First-principles data

* Bi2As2STe5 [R3m, No. 160]: M11-L theoretical E_g (direct) 0.910 eV
* SrTaN2 [R-3m, No. 166], on the lattice of CaTaN2: GGA-PBEsol lowest ω_opt(Γ) (< 0 if imaginary) 144.0 cm-1
* MoW2 [Cmme, No. 67]: BLYP mean density of states in a window of roughly ±0.2 eV centred on E_F 0.555 states/eV per atom
* Mg2CuIn [Cmmm]: HSE mean density of states in a window of roughly ±0.2 eV centred on E_F 0.226 states/eV per atom, mean magnitude of the group velocity on the Fermi surface 12.71 10⁵ m/s
* In3GaAlP5 [R3m, No. 160], on the lattice of In3GaAlAs5: GGA-PBEsol lowest ω_opt(Γ) (< 0 if imaginary) 43.35 cm-1
* Sr2ZnO3 [Pnma, No. 62], +2% biaxial strain in the (100) plane, other dimensions held: BLYP theoretical E_g (direct) 2.627 eV
* Ge3Si2C [I-4m2, No. 119]: HSE (remark: doubtful) theoretical E_g (direct) 0.208 eV
* W2B3 [Imm2, No. 44]: r²SCAN mean density of states in a window of roughly ±0.2 eV centred on E_F 0.252 states/eV per atom
* Hf4Si3GeS4 [I-42m, No. 121], on the lattice of Nb4Si3GeS4: r²SCAN+rVV10 average nearest-neighbor distance ⟨d_NN⟩ 2.546 Å, Hf-site bond length averaged over the 9 nearest neighbours 2.672 Å
* Na4AuIBrCl [P2/m, No. 10], +1.6% uniaxial strain along [001]: r²SCAN energy difference ΔE with respect to the unstrained lattice 0.604 meV atom⁻¹, σ (uniaxial, tension positive) 0.449 GPa
* InGa2AlSb3As [Amm2, No. 38]: GGA-PBEsol formation enthalpy -0.13 eV atom⁻¹
* K2TlInCl8 [I-4, No. 82], at 1 GPa: DD-r²SCANH theoretical E_g (direct) 5.779 eV